DFT results

We ran r2SCAN + Boltzmann transport with a constant mean free path on tetragonal YCoGa5 (space group P4/mmm, #123) (r2SCAN-relaxed structure) (remark: not checked against measurements) and found that its Δρ⊥/ρ0 (orbital, averaged over three axes, Bλ = 100 T·nm) is 1.4 %, its Δρ⊥/ρ0 (orbital, averaged over three axes, Bλ = 1000 T·nm) is 41 %, its longitudinal orbital MR (three-axis average, field × mean free path = 100 T nm) is 0.44 % and its longitudinal orbital MR (three-axis average, field × mean free path = 1000 T nm) is 9.6 %.
We ran PBEsol + Boltzmann transport with a constant mean free path on CsCl-type RhIn (space group Pm-3m, #221) (r2SCAN-relaxed structure) (remark: not checked against measurements; the lattice has imaginary phonons at 295 K in one or more functionals) and found that its Δρ⊥/ρ0 (orbital, averaged over three axes, Bλ = 100 T·nm) is 0.72 %, its Δρ⊥/ρ0 (orbital, averaged over three axes, Bλ = 1000 T·nm) is 28 %, its longitudinal orbital MR (three-axis average, field × mean free path = 100 T nm) is 0.079 % and its longitudinal orbital MR (three-axis average, field × mean free path = 1000 T nm) is 1.9 %.
We ran r2SCAN + SOC + Boltzmann transport with a constant mean free path on orthorhombic LaRhZn (space group Pnma, #62) (r2SCAN-relaxed structure, b < a < c) (remark: not checked against measurements) and found that its Δρ⊥/ρ0 (orbital, averaged over three axes, Bλ = 100 T·nm) is 4.8 %, its Δρ⊥/ρ0 (orbital, averaged over three axes, Bλ = 1000 T·nm) is 99 %, its longitudinal orbital MR (three-axis average, field × mean free path = 100 T nm) is 1.3 % and its longitudinal orbital MR (three-axis average, field × mean free path = 1000 T nm) is 19 %.
When hexagonal Ni6Si2B (space group P-62m, #189) (r2SCAN-relaxed structure) is calculated with LAK + Boltzmann transport with a constant mean free path (remark: not checked against measurements), the Δρ⊥/ρ0 (orbital, averaged over three axes, Bλ = 100 T·nm) is 1.0 %, the Δρ⊥/ρ0 (orbital, averaged over three axes, Bλ = 1000 T·nm) is 34 %, the longitudinal orbital MR (three-axis average, field × mean free path = 100 T nm) is 0.44 % and the longitudinal orbital MR (three-axis average, field × mean free path = 1000 T nm) is 12 %.
When anyuiite (AuPb2) (r2SCAN-relaxed structure) is calculated with r2SCAN + Boltzmann transport with a constant mean free path (remark: not checked against measurements), the Δρ⊥/ρ0 (orbital, averaged over three axes, Bλ = 100 T·nm) is 1.9 %, the Δρ⊥/ρ0 (orbital, averaged over three axes, Bλ = 1000 T·nm) is 44 %, the longitudinal orbital MR (three-axis average, field × mean free path = 100 T nm) is 1.1 % and the longitudinal orbital MR (three-axis average, field × mean free path = 1000 T nm) is 26 %.
When orthorhombic Mo2RuB2 (space group Pnnm, #58) (r2SCAN-optimized geometry with lattice parameters c < a < b) is calculated with LAK + Boltzmann transport with a constant mean free path (remark: not checked against measurements), the Δρ⊥/ρ0 (orbital, averaged over three axes, Bλ = 100 T·nm) is 3.9 %, the Δρ⊥/ρ0 (orbital, averaged over three axes, Bλ = 1000 T·nm) is 74 %, the longitudinal orbital MR (three-axis average, field × mean free path = 100 T nm) is 2.2 % and the longitudinal orbital MR (three-axis average, field × mean free path = 1000 T nm) is 30 %.
We ran r2SCAN + SOC + Boltzmann transport with a constant mean free path on hexagonal Nb5Ga4 (space group P63/mcm, #193) (r2SCAN-relaxed structure) (remark: not checked against measurements) and found that its Δρ⊥/ρ0 (orbital, averaged over three axes, Bλ = 100 T·nm) is 5.4 %, its Δρ⊥/ρ0 (orbital, averaged over three axes, Bλ = 1000 T·nm) is 110 %, its longitudinal orbital MR (three-axis average, field × mean free path = 100 T nm) is 1.8 % and its longitudinal orbital MR (three-axis average, field × mean free path = 1000 T nm) is 22 %.
When hexagonal YAgSn (space group P63mc, #186) (r2SCAN-relaxed structure) is calculated with PBEsol + Boltzmann transport with a constant mean free path (remark: not checked against measurements), the Δρ⊥/ρ0 (orbital, averaged over three axes, Bλ = 100 T·nm) is 1.0 %, the Δρ⊥/ρ0 (orbital, averaged over three axes, Bλ = 1000 T·nm) is 72 %, the longitudinal orbital MR (three-axis average, field × mean free path = 100 T nm) is 0.16 % and the longitudinal orbital MR (three-axis average, field × mean free path = 1000 T nm) is 5.8 %.